DFT results

[PET-MAD-S 1.6 (machine-learned potential)] orthorhombic platinum nickel silicide PtNi3Si4 (No. 26), -3% biaxial strain in the (001) plane: average volume per atom = 12.4 Å³/atom
[PBE] orthorhombic lithium indium iron oxide Li2InFeO4 (No. 22): average volume per atom = 10.4 Å³/atom